Computed values

[vdW-DF-C09] CoNiSi₂ in Pmn2₁: calculated band gap = 0.0 eV
[PBEsol] Ca₂AgGa(010) slab in Amm2, film thickness 8.2 Å: density of states within about 0.2 eV of the Fermi energy = 0.857 states/eV per atom
[LDA] Bi₂Sb₄Se₆Te₃ in C2/m, two-dimensional crystal, layer count 1: ΔHf = -0.1 eV atom⁻¹
[MEAM (force field)] Fe₂CoNi₃ in C2: B0 = 191 GPa
[PBEsol] In, (001) film, about 13 Å thick, with Ti for the outermost In: magnetic moment = 0.4 Bohr magnetons per atom
[PBEsol] ilmenite-type magnesium metastannate in R-3, Sb at the Mg position, 1 out of 8: substitution energy E_sub = 5.8 eV
[HSE06@PBE] W₂S₃Se in Cm: calculated band gap = 1.3 eV
[r2SCAN] α-rhombohedral boron(0001) slab, film thickness 4.2 Å: average nearest-neighbor distance = 1.704 Å, film thickness (nucleus to nucleus) = 2.618 Å, minimum atomic pair distance r_min = 1.656 Å
[HSE06@PBE] NaLiS₂ in C2/m: calculated lowest direct band-gap energy E_dir = 2.764 eV
[PBEsol] PtSeTe in P3m1, Br at the Se position, 1 out of 9: cell parameter a = 3.915 Å, unit-cell parameter c = 5.017 Å, average of the 3 shortest interatomic distances from the doping site = 2.720 Å, ΔV_atom/V_atom = 1.418 %
[HSE06@PBE] ZrSSe in P3m1, two-dimensional crystal, 3L (remark: doubtful: the k-mesh, or the interpolation on it, may be too coarse): E_vac − E_CBM = 4.8 eV
[PBEsol] Hf2ZrCN in R3m, (11-20) surface, 8.1 Å film: density of states within about 0.2 eV of the Fermi energy = 0.743 states/eV per atom
[PBEsol] InGaSc₂O₆ in Cm: ρ = 5.158 g/cm^3, average nearest-neighbor distance = 1.975 Å, cell parameter a = 12.01 Å, b lattice parameter = 3.186 Å, unit-cell parameter c = 6.523 Å, interaxial angle β in the conventional cell = 107.0 degrees
[WC] NaCu₄O₄ in P-3m1 (remark: doubtful: it includes the strain energy of another functional's geometry): ΔHf = -0.5 eV atom⁻¹
[LDA] CdHg₃I₅Br₃ in Pmm2: electron effective mass m* = 0.18 m_0
[HSE06] Sb₂SeTe₂ in R3m, two-dimensional crystal, 2L (remark: doubtful): ionisation energy = 5.5 eV